DFT results

compound; space group; system; method; e²Qq/h (¹⁴N) [MHz]; spin-up minus spin-down electron count in the atom's Voronoi cell [electrons]
beta-silicon nitride; No. 176; nitrogen-on-silicon antisite defect (N_Si), charge -2, spin 1/2, about C1 symmetry, nucleus: N with 2 Si at 1.61 to 1.62 Å, 2.58 Å from the atom with the most spin; r2SCAN on HSE06 geometries; 0.91; 0.031